Computed values

When Mg2Co3Pt3C2 (magnesium cobalt platinum carbide) (P-4m2, #115) is calculated with GGA-PBEsol, the net spin moment is 0.30 μ_B/atom.
When NaMnO2 (sodium manganese oxide) (P-1, #2) ((001) in-plane biaxial strain of -2%) is calculated with GGA-PBE, the net spin moment is 0.00 μ_B/atom.
When the Ir-Rh-Co compound IrRhCo2 (Cm, #8) (+2% [010] uniaxial strain, lateral dimensions fixed) is calculated with GGA-PBEsol, the net spin moment is 0.68 μ_B/atom.
When a freestanding sheet of CoCrS2Br2 is calculated with HSE, the net spin moment is 0.50 μ_B/atom.
When BaMnSb2 (barium manganese antimonide) (I4/mmm, #139) (at 0.5 GPa) is calculated with r2SCAN+rVV10, the net spin moment is 0.00 μ_B/atom.
We ran GGA-PBEsol on a freestanding sheet of MgCuCl4 (magnesium copper chloride) and found that its net spin moment is 0.17 μ_B/atom.
We ran PW91 on TiNbO4 (I-4m2) (+0.8% biaxial strain in the (001) plane) and found that its net spin moment is 0.10 μ_B/atom.
When the Re-Ru compound ReRu (Pm-3m, #221) is calculated with LAK (remark: doubtful), the net spin moment is 1.13 μ_B/atom.
When Mn2Co2N (manganese cobalt nitride) (P4/mmm, #123) ((110) in-plane biaxial strain of -2%) is calculated with AM05, the net spin moment is 1.17 μ_B/atom.
When the Ni-Au-Ag compound Ni2AuAg (Pmm2, #25) is calculated with GGA-PBE, the net spin moment is 0.18 μ_B/atom.
When the Pd-Ni compound Pd2Ni5 (Immm, #71) is calculated with GGA-PBE, the net spin moment is 0.59 μ_B/atom.
We ran GGA-PBEsol on CoRuGeSi (Pmm2, #25) (in the unit cell of CoNiGeSi) and found that its net spin moment is 0.16 μ_B/atom.